DFT results

DFT (r2SCAN) run on orthorhombic AgCrSnS3 (Cmcm) finished: electrons per atom (filled shells, Sn 5p) = 2.0, electrons per atom (filled shells, S 3p) = 4.7, band centre from the valence band top (filled shells, S 3p) = -3.22 eV
r2SCAN+U run on rhombohedral NiFe2(PO4)3 (R-3c) finished: electrons per atom (filled shells, O 2p) = 5.1, band centre from the Fermi level (filled shells, O 2p) = -2.97 eV
r2SCAN+rVV10 run on triclinic RbTeS3 (P-1) finished: electrons per atom (filled shells, Rb 4p) = 6.0, band centre from the valence band top (filled shells, Rb 4p) = -10.37 eV, electrons per atom (filled shells, Te 5s) = 1.8, band centre from the valence band top (filled shells, Te 5s) = -11.60 eV, electrons per atom (filled shells, Te 5p) = 3.1, electrons per atom (filled shells, S 3p) = 4.6
DFT (r2SCAN) run on tetragonal La2FeCoSi2 (P-4m2) finished: electrons per atom (filled shells, La 5d) = 2.4, band centre from the Fermi level (filled shells, La 5d) = -1.95 eV, electrons per atom (filled shells, La 4f) = 0.2, band centre from the Fermi level (filled shells, La 4f) = -1.64 eV, electrons per atom (filled shells, Fe 3d) = 6.9, band centre from the Fermi level (filled shells, Fe 3d) = -1.79 eV
DFT (r2SCAN) run on orthorhombic Ce3Ir2Cu2Si4 (Immm) finished: electrons per atom (filled shells, Cu 3d) = 9.6, band centre from the Fermi level (filled shells, Cu 3d) = -3.57 eV, electrons per atom (filled shells, Si 3p) = 2.9, band centre from the Fermi level (filled shells, Si 3p) = -3.19 eV
r2SCAN+rVV10 run on triclinic C10H16Ag2I4N4 (P-1) finished: electrons per atom (filled shells, H 1s) = 0.6, band centre from the valence band top (filled shells, H 1s) = -6.94 eV, electrons per atom (filled shells, I 5p) = 5.6, band centre from the valence band top (filled shells, I 5p) = -1.43 eV
r2SCAN+U run on trigonal TlFeIrO6 (P312) finished: electrons per atom (filled shells, Ir 5d) = 6.1, band centre from the valence band top (filled shells, Ir 5d) = -5.01 eV, electrons per atom (filled shells, O 2p) = 4.9, band centre from the valence band top (filled shells, O 2p) = -3.45 eV
r2SCAN+rVV10 run on monoclinic In2ClF (P21/m) finished: electrons per atom (filled shells, In 5s) = 1.6, band centre from the valence band top (filled shells, In 5s) = -3.91 eV, electrons per atom (filled shells, In 5p) = 0.9, band centre from the valence band top (filled shells, In 5p) = -4.70 eV, electrons per atom (filled shells, Cl 3p) = 5.4, band centre from the valence band top (filled shells, Cl 3p) = -4.70 eV
DFT (r2SCAN) run on trigonal La2Pd4GaSn (P-3m1) finished: electrons per atom (filled shells, Sn 5p) = 2.8, band centre from the Fermi level (filled shells, Sn 5p) = -2.86 eV
DFT (r2SCAN) run on rhombohedral Tl2CaPbO6 (R3) finished: electrons per atom (filled shells, Tl 6s) = 0.8, band centre from the valence band top (filled shells, Tl 6s) = -4.84 eV, electrons per atom (filled shells, Tl 6p) = 0.7, band centre from the valence band top (filled shells, Tl 6p) = -2.29 eV, electrons per atom (filled shells, Pb 6s) = 0.9, band centre from the valence band top (filled shells, Pb 6s) = -6.39 eV
DFT (r2SCAN) run on monoclinic Li4PaSe4 (C2/m) finished: electrons per atom (filled shells, Pa 6d) = 2.4, electrons per atom (filled shells, Pa 5f) = 1.8, band centre from the valence band top (filled shells, Pa 5f) = -1.04 eV, electrons per atom (filled shells, Se 4p) = 4.9, band centre from the valence band top (filled shells, Se 4p) = -3.03 eV
DFT (r2SCAN) run on rhombohedral SrBiO3 (R3) finished: electrons per atom (filled shells, Bi 6s) = 1.4, band centre from the valence band top (filled shells, Bi 6s) = -8.77 eV, electrons per atom (filled shells, Bi 6p) = 1.2, band centre from the valence band top (filled shells, Bi 6p) = -3.83 eV, electrons per atom (filled shells, O 2p) = 5.1, band centre from the valence band top (filled shells, O 2p) = -2.22 eV
r2SCAN+rVV10 run on monoclinic La4BBr5 (C2/m) finished: electrons per atom (filled shells, La 5d) = 1.9, band centre from the Fermi level (filled shells, La 5d) = -2.58 eV, electrons per atom (filled shells, La 4f) = 0.1, band centre from the Fermi level (filled shells, La 4f) = -2.62 eV, electrons per atom (filled shells, B 2p) = 2.4, band centre from the Fermi level (filled shells, B 2p) = -0.97 eV
DFT (r2SCAN) run on monoclinic Zr2Ti3Ni2 (C2/m) finished: electrons per atom (filled shells, Zr 4d) = 3.1, band centre from the Fermi level (filled shells, Zr 4d) = -1.65 eV, electrons per atom (filled shells, Ti 3d) = 3.0, band centre from the Fermi level (filled shells, Ti 3d) = -1.63 eV, electrons per atom (filled shells, Ni 3d) = 8.8, band centre from the Fermi level (filled shells, Ni 3d) = -2.70 eV
DFT (r2SCAN) run on orthorhombic CaCoRu2B2 (Cmmm) finished: electrons per atom (filled shells, Co 3d) = 7.6, band centre from the Fermi level (filled shells, Co 3d) = -2.87 eV, electrons per atom (filled shells, Ru 4d) = 7.4, band centre from the Fermi level (filled shells, Ru 4d) = -2.61 eV, electrons per atom (filled shells, B 2p) = 2.5, band centre from the Fermi level (filled shells, B 2p) = -3.93 eV
DFT (r2SCAN) run on orthorhombic V14WAl (Cmmm) finished: electrons per atom (filled shells, V 3d) = 4.0, band centre from the Fermi level (filled shells, V 3d) = -1.47 eV, electrons per atom (filled shells, W 5d) = 5.2, band centre from the Fermi level (filled shells, W 5d) = -2.26 eV, electrons per atom (filled shells, Al 3p) = 2.7, band centre from the Fermi level (filled shells, Al 3p) = -2.82 eV